Simulation summary

* galena (PbS) (space group Fm-3m, no. 225), Cu at an interstitial site: HSE06 nearest-neighbour Cu–S distance, charge state +1 2.40 Å